Task: estimate the LAK on r2SCAN geometries result for F-43m SiGe with [S_Ge] = 1.5×10²¹ cm⁻³ (6.25% of Ge sites) (ordered alloy, periodically repeated neutral dopants, lattice constants fixed at the undoped r2SCAN values, no SOC) (remark: not checked against measurements; its carriers are neither clearly free nor bound).
Answer: calculated mean energy of the impurity band in the gap (above the valence band edge) 1.10 eV, calculated bottom of the impurity band in the gap (above the valence band edge) 0.67 eV, calculated top of the impurity band in the gap (above the valence band edge) 1.29 eV, filling of the impurity band in the gap 98 %, share on S of the impurity band in the gap 15 % and share on S's neighbors of the impurity band in the gap 38 %